Computed values

Compound	System	Theory	Remark	Result
dried non-crystalline SiO2 featuring exposed, strained Si sites and free OH groups at an areal density of 1.4 nm⁻²	reaction [C6H6N]* + Ru(tmm)(CO)3 → [C6H6N]Ru(tmm)(CO)2* + CO (Ru(tmm)(CO)3 = tricarbonyl(trimethylenemethane)ruthenium) at a full inhibitor layer of aniline (bound by aniline → C6H6N* + H*; 1.4 per nm²), 1.45 nm² cell, gas at 10 Pa	transition-state theory on HSE06-D3(BJ)//r2SCAN+rVV10	not checked against measurements; an unconfirmed saddle; one patch of a glass that a learned potential made; the slab has a lower form; with estimated vibrations	log10 of the surface reaction rate constant relative to the adsorbed state, k in s⁻¹, T = 250 °C -5.1
non-crystalline Si3N4 with 4.3 surface NH2 and 4.3 surface NH per square nanometer	reaction N-[C6H12BO2]* + MoO2Cl2 → N-MoOCl2(O[C6H12BO2])* at a full inhibitor layer of pinacolborane (bound by HBpin + H* → BC6H12O2* + H2; 1.7 per nm²), 1.16 nm² cell, gas at 10 Pa	transition-state theory on optB88-vdW//r2SCAN+rVV10	not checked against measurements; its edge-sharing tetrahedra may be unusually reactive; one patch of a glass that a learned potential made; the slab has a lower form; with estimated vibrations	log10 of the surface reaction rate constant relative to the adsorbed state, k in s⁻¹, T = 400 °C 2.1
a-HfO2 with an OH site density of 6.7 sites/nm²	reaction HfCl4 → HfCl3* + Cl* at a full inhibitor layer of 2,2,6,6-tetramethyl-3,5-heptanedione (enol) (bound by Hthd + OH* → C11H19O2* + H2O; 1.7 per nm²), less one molecule per cell,, 1.19 nm² cell, gas at 10 Pa	transition-state theory on ωB97M-V//r2SCAN+rVV10	not checked against measurements; one patch of a glass that a learned potential made; with estimated vibrations	log10 of the surface reaction rate constant relative to the adsorbed state, k in s⁻¹, T = 250 °C 7.8
clean (0001) surface of ruthenium	reaction Ru(C6H6)(chd) → Ru(chd)* + C6H6* (Ru(C6H6)(chd) = (benzene)(1,3-cyclohexadiene)ruthenium) at a full inhibitor layer of acetylacetone (enol) (bound by Hacac → C5H7O2* + ½ H2; 2.5 per nm²), 1.57 nm² cell, gas at 10 Pa	transition-state theory on rev-vdW-DF2//r2SCAN+rVV10	not checked against measurements; an upper limit; from a constrained structure, not a true saddle; the inhibitors move aside, over an unknown barrier; the true top may be higher; with estimated vibrations	log10 of the surface reaction rate constant relative to the adsorbed state, k in s⁻¹, T = 250 °C -11.3